Computed values

GaCdTlCs2Te4 (P212121, orthorhombic), temperature: 300 / r2SCAN / κL,c(300 K) from DFT (r2SCAN) + phonon BTE 0.17 W m⁻¹ K⁻¹
IrP2 (P21/c, monoclinic), temperature: 300 / r2SCAN / κL,c(300 K) from DFT (r2SCAN) + phonon BTE 52.98 W m⁻¹ K⁻¹